Computed values

monoclinic CaHf₃N₄ (space group C2/m, #12) by r2SCAN -> V/N 12.1 Å3/atom
orthorhombic Cs₂Li₃GaO₄ (space group Ibam, #72) by HSE06 -> enthalpy of formation -1.77 eV atom⁻¹
orthorhombic CaUPt₂Ge₂(010) surface (space group Imm2, #44) by r2SCAN -> surface energy 1.34 J m-2
hexagonal Sr₃Co(CN)₃ (space group P6₃/m, #176), temperature: 300, mass of: Sr, mass: 137.3 by Boltzmann equation in r2SCAN, with Sr's mass set to 137.3 -> directionally averaged κL at 300 K from the r2SCAN phonon BTE with one element's mass altered 2.09 W/m·K, r2SCAN Boltzmann-transport lattice thermal conductivity κl along the best-conducting direction at 300 K after mass substitution on one element 3.11 W/m·K, lowest directional κL at 300 K (r2SCAN, phonon BTE, mass of one element altered) 1.59 W/m·K, ratio of κph along the most conductive direction to that along the least conductive at 300 K with one element assigned a different mass (Boltzmann transport, r²SCAN meta-GGA) 1.96, direction-averaged κL at 300 K without isotope scattering (r2SCAN phonon BTE, modified atomic mass for one element) 2.10 W/m·K, average phonon linewidth-to-frequency ratio at 300 K from the r2SCAN Boltzmann transport equation with the mass of one element modified 3.50 %
trigonal InGeSe₃ (space group P3̄1m, #162) by MPB, on r2SCAN with the gap of HSE06 -> min. pitch of two adjacent waveguides operating at 1550 nm 1308 nm
hexagonal Y₂Ge (space group P6̄2m, #189) by r2SCAN -> maximum magnetic moment on an individual atom 0.49 μB, μ_0M_s 0.30 T, magnitude of the spin polarisation of the Fermi-level density of states 80 %, energy of the lowest non-ferromagnetic order relative to the ferromagnetic state 36 meV per magnetic atom
rhombohedral Ag₂AuF (space group R3m, #160) by HSE06 -> calculated band-gap energy 0.00 eV
orthorhombic LaY₂TaO₇ (space group Cmcm, #63) by HSE06 -> calculated Eg^dir 5.58 eV, calculated Eg (with SOC) 5.24 eV
MnGa2Se4 (space group I-4) by r2SCAN -> shear elastic modulus 21 GPa, Young's modulus (Y) 54 GPa
antiperovskite La₃PbC(110) surface by r2SCAN (remark: perhaps lowered by a distortion) -> surface energy 0.83 J m-2
BaPdGe2 (space group Cmcm) by r2SCAN -> ratio of the second-largest to the largest principal plasma energy 0.82, integrated solar absorptance A_sol of an optically flat surface 46 %, visible light transmittance of a film 10 nm thick 40 %, −Re(ε)/Im(ε) at a wavelength of 633 nm 0.15, power reflection coefficient at 633 nm 50 %, difference in %R between polarizations (λ = 633 nm) 14 points
monoclinic Ba₂Mg₃H₁₀ (space group C2/m, #12) by Boltzmann equation in r2SCAN -> off-diagonal share of κ_lat at 300 K with the r2SCAN meta-GGA 7.87 %, ratio of largest to smallest principal lattice thermal conductivity at 300 K from the phonon Boltzmann equation at the r²SCAN level 1.87, lowest directional κL at 300 K (r2SCAN, phonon BTE) 2.87 W/m·K, mean fractional phonon linewidth ⟨Γ/ω⟩ at T = 300 K from r²SCAN 2.4 %, κl,avg (300 K, phonon BTE, r2SCAN) 4.13 W/m·K
triclinic SrTi₆O₁₃ (space group P1̄, #2) by r2SCANh -> V/N 11.2 Å3/atom
Lu4SiSe3 (space group I4/mmm) by r2SCAN -> imaginary part of the interband dielectric function averaged over 800–2500 nm 7.6, ⟨σ_abs⟩/V over the 700–1350 nm band for a small sphere in H₂O 18.1 μm² per μm³, ⟨σ_abs⟩/V over the 400–700 nm band for a small sphere in H₂O 15.2 μm² per μm³
monoclinic PdSeO₄ (palladium(II) selenate) (space group C2/c, #15), (111) face by r2SCAN+rVV10 -> surface energy 0.97 J m-2
tetragonal Ni₂MnGa (space group I4/mmm, #139), double counting: fixed, kelvin: 600 by r2SCAN+DMFT at 600 K with a fixed double counting, paramagnetic, with an assumed rate for phonons -> paramagnetic DMFT Seebeck coefficient at 600 K 1 μV/K
RbAg2Sc3Te6 (space group C2/m) by r2SCAN -> V/N 31.6 Å3/atom
triclinic Na₄NiO₄ (space group P1̄, #2) by r2SCAN+U -> incompressibility 56 GPa
monoclinic BaSrCeZrO₆ (space group P2₁, #4) by r2SCAN -> calculated band-gap energy 2.57 eV
cubic Hg₇In (space group Fm3̄m, #225) by r2SCAN -> ratio of the second-largest to the largest principal plasma energy 1, integrated solar absorptance A_sol of an optically flat surface 38 %, visible light transmittance of a film 10 nm thick 12 %, −Re(ε)/Im(ε) at a wavelength of 633 nm 0.00, power reflection coefficient at 633 nm 55 %, difference in %R between polarizations (λ = 633 nm) 0 points
monoclinic Bi₂Te₂O₅(TeO₃)₂ (space group P2₁/c, #14) by HSE06 -> optical dielectric constant 4.54, min ω_opt(Γ) 21 cm^-1, highest optical phonon frequency for q → 0 including the nonanalytic term 801 cm^-1
trigonal Ge₃TeSe₂ (space group P3̄m1, #164) by r2SCAN+rVV10 -> enthalpy of formation -0.16 eV atom⁻¹
cubic Ca₂NH (dicalcium nitride hydride) (space group Fd3̄m, #227) by Kwant, on bands from HSE06 with spin-orbit coupling (remark: or less) -> J_tunnel at 0.3 V reverse bias -6 log₁₀ of A/cm²
monoclinic CaZn₂F₆ (space group C2/m, #12) by r2SCAN -> density 3.88 g/cc, signed distance to the hull of all other phases (positive above) 37 meV/atom, atomization energy per atom 4.25 eV atom⁻¹